First-principles data

BaO4 [C2/c, monoclinic]; DFT-r2SCAN; theoretical bandgap energy 0.00 eV